Calculated properties

When MgCd₄Zn₃S₈ in P3m1, no. 156 (+1.6% [0001] uniaxial strain, lateral dimensions fixed) is calculated with MACE-MPA-0 (machine-learned potential), the ΔE vs. the undeformed cell is 1.945 meV/atom and the stress along the uniaxial loading direction (positive for tension) is 1.642 GPa.
When Ru₄Cu in I4/m, no. 87 (shear strain of +3.6% between the [100] and [001] directions) is calculated with MACE-MPA-0 (machine-learned potential), the ΔE vs. the undeformed cell is 9.252 meV/atom and the shear stress σs is 6.054 GPa.
We ran GGA-PBEsol on Ga₃Al₃As₂Sb₄ in P3m1, no. 156 ((101̄0)-plane biaxial strain: -1.6%) and found that its ΔE vs. the undeformed cell is 5.224 meV/atom and its avg. in-plane stress (+ = tension) is -1.922 GPa.
When Ti₂N₂S in Cmc2₁, no. 36 ([001] axis strained uniaxially by +1%) is calculated with SevenNet-l3i5 (machine-learned potential), the ΔE vs. the undeformed cell is 0.307 meV/atom and the stress along the uniaxial loading direction (positive for tension) is 0.533 GPa.
When ordered HgSe₀.₈Te₀.₂ in R3m, no. 160 ((0001)-plane biaxial strain: +1.5%) is calculated with AM05, the ΔE vs. the undeformed cell is 3.326 meV/atom and the avg. in-plane stress (+ = tension) is 1.123 GPa.
When PtCu3 in Pm-3m (-2% biaxial strain in the (110) plane) is calculated with PET-MAD-S 1.6 (machine-learned potential), the ΔE vs. the undeformed cell is 10.03 meV/atom and the avg. in-plane stress (+ = tension) is -6.543 GPa.
When Sr4Zr3O10 in I4/mmm (+3% uniaxial strain along [100], other dimensions held) is calculated with SevenNet-l3i5+D3(BJ) (machine-learned potential), the ΔE vs. the undeformed cell is 11.24 meV/atom and the stress along the uniaxial loading direction (positive for tension) is 7.616 GPa.
When C₁₆H₄Cl₄N₄ in P1̄, no. 2 ((001)-plane biaxial strain: -0.5%) is calculated with r2SCAN+rVV10, the ΔE vs. the undeformed cell is 0.059 meV/atom and the avg. in-plane stress (+ = tension) is -0.129 GPa.
We ran GGA-PBEsol on RbYIn₂Br₆ in R3, no. 146 ((101̄0)-plane biaxial strain: -0.8%) and found that its ΔE vs. the undeformed cell is 0.134 meV/atom and its avg. in-plane stress (+ = tension) is -0.050 GPa.
When CuAlSiTe4 in I-4 (-3% biaxial strain in the (001) plane) is calculated with GGA-PBEsol, the ΔE vs. the undeformed cell is 6.782 meV/atom and the avg. in-plane stress (+ = tension) is -1.327 GPa.
We ran PET-OMat-S (machine-learned potential) on Mo2Ag3Co3 in Amm2 (-1.5% uniaxial strain along [010]) and found that its ΔE vs. the undeformed cell is 1.305 meV/atom and its stress along the uniaxial loading direction (positive for tension) is -2.039 GPa.
When Zr2TiS4Se2 in P3m1 (+3% uniaxial strain along [11-20]) is calculated with SevenNet-l3i5+D3(BJ) (machine-learned potential), the ΔE vs. the undeformed cell is 5.745 meV/atom and the stress along the uniaxial loading direction (positive for tension) is 2.803 GPa.
When MgSiO₃ in Pbca, no. 61 (shear strain of +4.5% between the [010] and [001] directions) is calculated with r²SCAN, the ΔE vs. the undeformed cell is 5.380 meV/atom and the shear stress σs is 3.664 GPa.
We ran PET-OMat-S (machine-learned potential) on AgHgSI in Pmma (+2.4% biaxial strain in the (001) plane) and found that its ΔE vs. the undeformed cell is 2.944 meV/atom and its avg. in-plane stress (+ = tension) is 0.641 GPa.
We ran PET-OMAD-S (machine-learned potential) on YScNb3C4 in Cm (-1.2% biaxial strain in the (001) plane) and found that its ΔE vs. the undeformed cell is 4.994 meV/atom and its avg. in-plane stress (+ = tension) is -5.125 GPa.
When NiTiO₃ in R32, no. 155 ((0001)-plane biaxial strain: -1.5%) is calculated with rigid-ion Morse (force field) (remark: not the ground state), the ΔE vs. the undeformed cell is 5.971 meV/atom and the avg. in-plane stress (+ = tension) is -6.369 GPa.
When Rh5Al3 in Cmmm (+1% biaxial strain in the (001) plane, other dimensions held) is calculated with MACE-MPA-0 (machine-learned potential), the ΔE vs. the undeformed cell is 3.923 meV/atom and the avg. in-plane stress (+ = tension) is 4.386 GPa.
When MgVF₆ in C2/m, no. 12 ((100)-plane biaxial strain: -1%) is calculated with MACE-MPA-0+D3(BJ) (machine-learned potential), the ΔE vs. the undeformed cell is 0.820 meV/atom and the avg. in-plane stress (+ = tension) is -0.909 GPa.
We ran PET-OMat-S (machine-learned potential) on HfFe6Ge6 in P6/mmm (-1.6% biaxial strain in the (10-10) plane) and found that its ΔE vs. the undeformed cell is 5.227 meV/atom and its avg. in-plane stress (+ = tension) is -3.843 GPa.
When Ba₂AuN in Cmcm, no. 63 ((001)-plane biaxial strain: +2%) is calculated with r²SCAN, the ΔE vs. the undeformed cell is 4.262 meV/atom and the avg. in-plane stress (+ = tension) is 1.327 GPa.
When Ti₅MoFe₆ in Immm, no. 71 ([100] axis strained uniaxially by +3.6%) is calculated with EAM (force field), the ΔE vs. the undeformed cell is 9.648 meV/atom and the stress along the uniaxial loading direction (positive for tension) is 6.253 GPa.
We ran SevenNet-0 (machine-learned potential) on La₂Y₃LuO₉ in P3m1, no. 156 ([0001] axis strained uniaxially by -1.2%) and found that its ΔE vs. the undeformed cell is 0.695 meV/atom and its stress along the uniaxial loading direction (positive for tension) is -1.253 GPa.
We ran r²SCAN on InGa4P3Sb2 in Imm2 (+1.6% uniaxial strain along [001]) and found that its ΔE vs. the undeformed cell is 1.486 meV/atom and its stress along the uniaxial loading direction (positive for tension) is 1.286 GPa.
We ran CHGNet 0.3.0 (machine-learned potential) on Ag₆AsPO₈ in R3, no. 146 ((101̄0)-plane biaxial strain: -3%) and found that its ΔE vs. the undeformed cell is 0.309 meV/atom and its avg. in-plane stress (+ = tension) is -0.421 GPa.
When Zr₂Co₂Li in Immm, no. 71 ([010] axis strained uniaxially by -2%) is calculated with GGA-PBEsol, the ΔE vs. the undeformed cell is 3.040 meV/atom and the stress along the uniaxial loading direction (positive for tension) is -2.958 GPa.
When Al₂TiO₅ in Pnnm, no. 58 ((010)-plane biaxial strain: +1%) is calculated with GGA-PBEsol, the ΔE vs. the undeformed cell is 1.809 meV/atom and the avg. in-plane stress (+ = tension) is 2.674 GPa.
We ran r²SCAN on AgCd₂AlSe₄ in Cm, no. 8 ([100] axis strained uniaxially by +3%) and found that its ΔE vs. the undeformed cell is 3.146 meV/atom and its stress along the uniaxial loading direction (positive for tension) is 1.336 GPa.
We ran PET-OMat-S (machine-learned potential) on TaMoAsP in Imm2 (-0.75% uniaxial strain along [100]) and found that its ΔE vs. the undeformed cell is 0.438 meV/atom and its stress along the uniaxial loading direction (positive for tension) is -1.218 GPa.
When HfOS in P2₁3, no. 198 ([001] axis strained uniaxially by -3%) is calculated with GGA-PBEsol, the ΔE vs. the undeformed cell is 6.568 meV/atom and the stress along the uniaxial loading direction (positive for tension) is -4.557 GPa.
When Be₂F₃I in Cm, no. 8 ([010] axis strained uniaxially by +0.5%) is calculated with rev-vdW-DF2, the ΔE vs. the undeformed cell is 0.091 meV/atom and the stress along the uniaxial loading direction (positive for tension) is 0.511 GPa.
We ran SevenNet-0 (machine-learned potential) on SrB₂PtO₆ in R3̄, no. 148 ((0001)-plane biaxial strain: -3.6%) and found that its ΔE vs. the undeformed cell is 19.73 meV/atom and its avg. in-plane stress (+ = tension) is -7.399 GPa.
We ran SevenNet-0+D3(BJ) (machine-learned potential) on CdTl₄P₄Se in R3m, no. 160 ([11̄00] axis strained uniaxially by +3.6%) and found that its ΔE vs. the undeformed cell is 4.335 meV/atom and its stress along the uniaxial loading direction (positive for tension) is 1.442 GPa.